formula  symmetry  case  functional  remark  result
Al$_4$BaO$_7$  C2/c  +3.6% axial strain along [001] at fixed cross-section  r2SCAN  -  calculated direct band gap 4.376 eV
Zn4SSe3  P3m1  -  PBEsol  -  calculated direct band gap 1.334 eV
zircon-type ZrSiO$_4$  -  biaxial ε$_∥$ = +1%, (110) plane  HSE06  -  calculated direct band gap 6.769 eV; strain energy E$_s$ 2.118 meV/atom; average in-plane stress (tensile positive) 3.328 GPa
Cd$_2$Mg$_2$CsAs$_3$  Pmmm  -  HSE06  -  calculated direct band gap 1.316 eV; shear modulus (VRH average) 17.05 GPa; Young's modulus (Voigt–Reuss–Hill average) 42.62 GPa; relative energy vs. the P$\bar{4}$m2 polymorph -0.09 meV/atom; Poisson's ratio ν$_H$ in the Hill approximation 0.250; polycrystalline longitudinal sound velocity 3.286 km s⁻¹
Li$_6$PSe$_5$Cl  F$\bar{4}$3m  -  sX-LDA  -  calculated direct band gap 1.766 eV
PtHf$_2$S$_6$  R$\bar{3}$  under 2 GPa  rev-vdW-DF2  -  calculated direct band gap 1.356 eV
C$_{12}$H$_{12}$N$_2$Te$_2$  P$\bar{1}$  under 3 GPa  HSE06+D3  -  calculated direct band gap 1.999 eV
C$_{10}$H$_{12}$O$_8$  P$\bar{1}$  -  r2SCAN50  -  calculated direct band gap 7.832 eV
Ge$_2$S$_3$H$_2$  R$\bar{3}$  under 1.5 GPa  r2SCAN+D3(BJ)  -  calculated direct band gap 2.664 eV
Ga$_4$LiNa$_3$C$_4$  P$\bar{6}$m2  -  PBEsol  doubtful: the gap is so narrow that the bands may be crossed or inverted  calculated direct band gap 0.256 eV
Sn$_2$CdMgSb$_4$  I$\bar{4}$  same cell size and shape as MgZnSn$_2$Sb$_4$  HSE06  -  calculated direct band gap 0.825 eV
HfGeN2O  Cc  -  ωB97X  -  calculated direct band gap 9.247 eV